Calculated properties

* AlRuNiV in F-43m, 99Ru Mössbauer spectrum: r²SCAN δ(Ru) relative to metallic Ru -0.06 mm/s, signed quadrupole coupling constant (QCC) of Ru 0.00 mm/s
* Tb<sub>3</sub>Li<sub>4</sub>SbS<sub>8</sub> in R-3m: r2SCAN shifted to the HSE06 gap ordinary refractive index at 589 nm 2.83, refractive index n<sub>c</sub> at 589 nm 2.62
* Rh2ZrSi in Cmcm: r²SCAN average Bader volume of Rh 18.4 Å3, average Bader volume of Zr 13.1 Å3, average Bader volume of Si 11.5 Å3
* AgSr<sub>4</sub>Ba<sub>3</sub> in P4/mmm: r²SCAN number of electrons in occupied 5p states per Ba atom 6.0, barycentre of the filled part of the Ba 5p band referenced to the Fermi energy -14.74 eV, number of electrons in occupied 4d states per Ag atom 9.9, barycentre of the filled part of the Ag 4d band referenced to the Fermi energy -4.76 eV